[PBEsol] tetragonal K2ZrTaN6 [P4/mmm], P4/mmm ordering, 33% unlike pairs: calculated band gap = 0.00 eV
[r2SCAN] spinel CuInSnS4 [Imma]: volume = 20.8 Å³ per atom
[TM] monoclinic Sr2WAgO6 [C2/m], +3.6% [001] uniaxial strain, lateral dimensions fixed: density of states within about 0.2 eV of the Fermi level = 0.336 states/eV per atom
[PBE0] YRhH6 [R-3m], -3% uniaxial strain along [0001], other dimensions held: calculated band gap = 2.63 eV
[MS0] hexagonal HfIr6Ge6 [P6/mmm] (remark: doubtful: it includes the strain energy of another functional's geometry): formation energy = -0.27 eV per atom
[HSE06] CaZn2Bi2 [P-3m1]: calculated band gap = 0.00 eV
[LDA] monoclinic VSnS2Se2 [Pm], under biaxial strain of +3% in the (100) plane: density of states within about 0.2 eV of the Fermi level = 0.561 states/eV per atom, spin polarisation near the Fermi level = 11.56 %, largest spin moment on one atom = 0.483 μB, energy relative to the unstrained cell = 13.76 meV/atom, mean in-plane stress, positive in tension = 3.408 GPa
[r2SCAN] hexagonal KHF2 [P6_3/mmc]: shear modulus (Hill average) = 3.88 GPa, Young's modulus (Hill average) = 11.07 GPa, elastic constant C11 = 30.69 GPa, elastic constant C12 = 18.12 GPa, elastic constant C13 = 20.98 GPa